First-principles data

Tl<sub>2</sub>Ti<sub>2</sub>O<sub>7</sub> (C2/m, no. 12) by G0W0 from r2SCAN → calculated excess of the least direct gap over the band gap by G0W0, before the exciton 0.06 eV
Ga<sub>2</sub>SiSe (I-42d, no. 122) by G0W0 from r2SCAN → calculated excess of the least direct gap over the band gap by G0W0, before the exciton 0.06 eV
Li<sub>2</sub>SrSiSe<sub>4</sub> (I-42m, no. 121) by G0W0 from r2SCAN → calculated excess of the least direct gap over the band gap by G0W0, before the exciton 0.00 eV
La3InO6 (Cmc21) by G0W0 from r2SCAN → calculated excess of the least direct gap over the band gap by G0W0, before the exciton 0.10 eV
CaTi<sub>2</sub>SnO<sub>6</sub> (Amm2, no. 38) by G0W0 from r2SCAN → calculated excess of the least direct gap over the band gap by G0W0, before the exciton 0.00 eV
Ag<sub>2</sub>BeGeS<sub>4</sub> (I-4, no. 82) by G0W0 from r2SCAN → calculated excess of the least direct gap over the band gap by G0W0, before the exciton 0.00 eV
AgMg2InS4 (Pmn21) by G0W0 from r2SCAN → calculated excess of the least direct gap over the band gap by G0W0, before the exciton 0.00 eV
ordered Mg<sub>0.4</sub>Cd<sub>0.6</sub>Se (Cmc2<sub>1</sub>, no. 36) by G0W0 from r2SCAN → calculated excess of the least direct gap over the band gap by G0W0, before the exciton 0.00 eV
Sr<sub>2</sub>AgTaO<sub>6</sub> (P2<sub>1</sub>/m, no. 11) by G0W0 from r2SCAN → calculated excess of the least direct gap over the band gap by G0W0, before the exciton 0.17 eV
CdAlSbSe (Pmn2<sub>1</sub>, no. 31) by G0W0 from r2SCAN → calculated excess of the least direct gap over the band gap by G0W0, before the exciton 0.00 eV
Al2CTe (I-42d) by G0W0 from r2SCAN → calculated excess of the least direct gap over the band gap by G0W0, before the exciton 0.00 eV
K2SeO4 (P21/c) by G0W0 from r2SCAN → calculated excess of the least direct gap over the band gap by G0W0, before the exciton 0.04 eV